r2SCAN+rVV10//rev-vdW-DF2 gives SiCl3I/RuSi(110) (CsCl-type, Ru/Si-terminated) (remark: the same calculation in rev-vdW-DF2 missed its lab check) a binding energy to the surface (negative if bound) of -0.84 eV and a formation energy ΔEf with respect to gaseous HCl, SiH4, HI and H2 of -3.98 eV.

HSE06-D3//r2SCAN+rVV10 gives SiCl4 adsorbed on low-cristobalite SiO2(101) with a surface NH2 density of 4.9 nm⁻² (molecular adsorption, coverage 0.61 nm⁻²) (remark: not checked against measurements; the surface is metastable, as it has a lower form) a ΔE_ads (negative means binding) of -0.65 eV.

HSE06-D3//r2SCAN+rVV10 predicts that HBr adsorbed on Si(100)-(2×1), with one F on each dimer atom (coverage 0.85 per nm², intact) (remark: not checked against measurements) has a ΔE_ads (negative means binding) of -0.21 eV.

rev-vdW-DF2//r2SCAN+rVV10 gives adsorbed CO on a bare α-Al2O3 (0001) surface (molecular adsorption, coverage 0.73 nm⁻²) a ΔE_ads (negative means binding) of -0.68 eV.

rev-vdW-DF2 gives CpH adsorbed on bare Ru(0001) (molecular adsorption, coverage 0.99 nm⁻²) (remark: the same calculation in r2SCAN+rVV10 missed its lab check) a ΔE_ads (negative means binding) of -2.37 eV.

rev-vdW-DF2 predicts that adsorbed HfCl4 on bare Rh(111) (molecular adsorption, coverage 1.01 nm⁻²) (remark: the same calculation in r2SCAN+rVV10 missed its lab check) has a ΔE_ads (negative means binding) of -2.19 eV.

ωB97M-V//r2SCAN+rVV10 predicts that HCl/GaAs(100)-(2×2), As dimers with one H apiece (molecular adsorption, coverage 0.78 nm⁻²) (remark: not checked against measurements) has a ΔE_ads (negative means binding) of -0.32 eV.

optB88-vdW//rev-vdW-DF2 predicts that SiH4* on Mo(110) (remark: the same calculation in rev-vdW-DF2 missed its lab check; some starts fell apart, so it may be short-lived) has a binding energy to the surface (negative if bound) of -2.26 eV.

r2SCAN+rVV10//rev-vdW-DF2 predicts that C2H4 adsorbed on Ir(111) precovered with 7.8 CH per nm² (1.03 nm² cell) (remark: the same calculation in rev-vdW-DF2 missed its lab check on clean surfaces) has a binding energy to the surface (negative if bound) of -1.21 eV and a shift in adsorption energy vs. the clean surface (positive if weaker) of 0.39 eV.

RPBE-D3//r2SCAN+rVV10 predicts that butanal adsorbed on amorphous Si2N2O with 1.7 NH2, 3.4 OH and 3.4 NH per nm² (molecular adsorption, coverage 0.85 nm⁻²) (remark: not checked against measurements; one small patch, and a learned potential made the glass; the surface is metastable, as it has a lower form) has a ΔE_ads (negative means binding) of -0.99 eV.

r2SCAN+rVV10 gives CH4 adsorbed on bare Cu(100) (coverage 0.99 per nm², intact) (remark: this method missed its lab check) a ΔE_ads (negative means binding) of -0.17 eV.

RPBE-D3//r2SCAN+rVV10 predicts that H2O2 on amorphous HfO2 with 6.7 OH/nm² (molecular adsorption, coverage 0.84 nm⁻²) (remark: not checked against measurements; one small patch, and a learned potential made the glass) has a ΔE_ads (negative means binding) of -0.97 eV.